{"compound": "pristine Cu(111) compared to a-SiO2 with a surface OH density of 4.1 per nm²", "system": "initial uptake of TaCl5 with no inhibitor, precursor gas at 10 Pa", "method": "transition-state theory on r2SCAN+rVV10 (no better than guessing on published processes)", "remark": "this method missed its lab check on sticking probabilities; first steps on ideal surfaces, not a film's selectivity; one patch of a glass that a learned potential made; the limits are for a further step that takes 1 s or no time; the slab has a lower form; this approach missed its lab check on selectivity", "lower limit of log_10[R_uptake(Cu(111))/R_uptake(SiO2)] at 400 °C": -2.0, "lower limit of log_10[R_uptake(Cu(111))/R_uptake(SiO2)] at 550 °C": -4.4, "upper limit of log10(R_Cu(111)/R_SiO2) for uptake at 400 °C": 0.2, "upper limit of log10(R_Cu(111)/R_SiO2) for uptake at 550 °C": 0.4}